## tantalum(III) nitride (TaN) (space group Fm-3m), vacancies created by randomly removing N atoms, concentration 24% on the nitrogen sublattice, 12.0 per 100 sites overall
LDA on PBEsol geometries results
remark: the perfect host distorts too
Fermi-level DOS per atom: 0.37 states/(eV atom)

## reaction Ru(tmm)(CO)3* + O* → Ru(CO)3* + CH2C(CH2)CH2O* on Ru(10-15), tmm: trimethylenemethane
harmonic transition-state theory on RPBE//rev-vdW-DF2 results
remark: the saddle is only one stage's, and another may be higher; a much lower path may exist; DFT didn't follow the whole path
log10 of the forward rate constant in site⁻¹ s⁻¹ at 200 °C and unit coverages: -21.1
log10 of the forward rate constant in site⁻¹ s⁻¹ at 300 °C and unit coverages: -15.2
log10 of the forward rate constant in site⁻¹ s⁻¹ at 400 °C and unit coverages: -11.0
log10 k_b (s⁻¹ per site, unit coverages) at 300 °C: -15.0

## bare Cu(111), reaction AlMe3 → AlMe2* + Me* (AlMe3 = trimethylaluminium) at a full inhibitor layer of acetic acid (bound by AcOH → C2H3O2* + ½ H2; 6.7 per nm²), less one molecule per cell,, 1.48 nm² cell
rev-vdW-DF2//r²SCAN+rVV10 results
remark: not checked against measurements; from a constrained structure, not a true saddle; the inhibitors move aside, over an unknown barrier; the true top may be higher
E_TS relative to the separated reactants: -0.06 eV
activation energy from the adsorbed state: 0.76 eV
change in transition-state energy on inhibition, inhibited minus uninhibited, most favourable site on each surface: 0.50 eV

## bare (001) surface of the monoclinic polymorph of WO3, ordered monolayer of the phosphonic acid C4H11O3P (R-PO(OH)2 → RPO3H* + H*, R = butyl, H* on a surface anion)
r²SCAN+rVV10 on rev-vdW-DF2 geometries results
remark: this kind of calculation missed its lab check; at one density or more, protons moved, so the layer isn't quite the equation's product
surface coverage giving the lowest energy per molecule, out of 1.84 and 3.69: 1.84 molecules/nm²